DFT results

We ran PBEsol on B11 TiAu in P4/nmm and found that its formation energy is -0.47 eV per atom. We ran BEEF-vdW on pyrite-type ruthenium diselenide and found that its formation energy is -0.37 eV per atom. As measured, RuSe2 (Pa-3) has a formation enthalpy of -170.55 kJ/mol, or -0.5892 eV/atom.